clean (111) surface of gold, gain peak (mostly the antisymmetric C-H stretch of CH3 bonded to Si) in the infrared difference spectrum (after less before, reacting groups only, field normal to the surface, 20 cm-1 line width) of the step SiMe3(NMe2) → SiMe3* + NMe2*, supercell cross-section 1.2 nm² | r2SCAN+rVV10 (remark: not checked against measurements; the real surface's full reconstruction is left out; the product may have lower forms) | IR intensity gain per cell, expressed as a single line of equal peak height 13 km/mol
(101)-oriented alpha-cristobalite SiO2 with 4.9 Q3 Si-OH surface sites per nm², gain peak (mostly the bend of OH bonded to Al and Si) in the infrared difference spectrum (after less before, reacting groups only, field normal to the surface, 20 cm-1 line width) of the step O-SiMe3* + AlCl3 → O-AlCl2* + SiMe3Cl (earlier: SiMe3(NMe2) binds at O-H and loses NMe2 as HNMe2), supercell cross-section 1.6 nm² | r2SCAN+rVV10 (remark: not checked against measurements; the product may have lower forms) | IR intensity gain per cell, expressed as a single line of equal peak height 82 km/mol